Calculated properties

OH-terminated amorphous WO₃ (4.1 groups/nm², a model for natively oxidized W) compared to OH-terminated amorphous SiO₂ (4.1 groups/nm²), initial uptake of tricarbonyl(trimethylenemethane)ruthenium after the inhibitor trimethoxy(propyl)silane (100 Pa; a full layer wherever it stays), precursor pressure of 10 Pa by transition-state theory on r2SCAN+rVV10 (no better than guessing on published processes) (remark: this method missed its lab check on sticking probabilities; first steps on ideal surfaces, not a film's selectivity; one patch of a glass that a learned potential made; the limits are for a further step that takes 1 s or no time; the reference surface relaxed to a lower form; the slab has a lower form; this approach missed its lab check on selectivity; uptake on oxidised W is rough) => lower end of the estimated range of log10 of the oxidised W versus SiO₂ uptake-rate ratio at 250 °C -5.8, lower end of the estimated range of log10 of the oxidised W versus SiO₂ uptake-rate ratio at 350 °C -4.7, upper limit of the base-10 logarithm of the uptake rate on oxidised tungsten relative to SiO₂ at 250 °C -4.3, upper limit of the base-10 logarithm of the uptake rate on oxidised tungsten relative to SiO₂ at 350 °C -1.4